formula  symmetry  functional  remark  mean electron effective mass [electron masses]
F8 Hf1 Zr3  R3m  rVV10  -  1.08
As1 Ga2 In2 P2 Sb1  P2  DFT (r2SCAN)  doubtful: the gap is so narrow that the bands may be inverted  0.04
Li2TlPO4  I-42m  hybrid DFT (HSE06)  -  0.70
Ge1 Mg2 P4 Sn1  I-4  DFT-PBEsol  doubtful  0.21
Na2 Rb2 Se4 Ti1  C222  DFT (r2SCAN)  doubtful  2.15
Rb2LiTeH  P4/mmm  DFT (r2SCAN)  -  0.50
Ag1 Al1 O4 Si1  I-4  DFT-PBEsol  -  0.44
F1 Sc1 Se1  P63/mmc  DFT-PBEsol  -  0.32
Cl6 K1 Rb2 Sc1  R-3  DFT (r2SCAN)  doubtful  3.91
Hg1 Mg1 S2  R-3m  DFT (r2SCAN)  -  0.29
I6 In1 Na2 Y1  R3  hybrid DFT (HSE06)  -  1.00
Ca2AuP  Fm-3m  DFT-PBEsol  doubtful: the gap is so narrow that the bands may be inverted  0.13
F6 Mn2 Sr1  P-31m  hybrid DFT (HSE06)  -  0.54
Cs2K2Mg4SbP3  I4mm  DFT (r2SCAN)  -  0.24
Al3 As2 P1  Imm2  DFT (r2SCAN)  doubtful  0.32
Al1 As2 Ga4 P3  R3m  DFT-PBEsol  -  0.10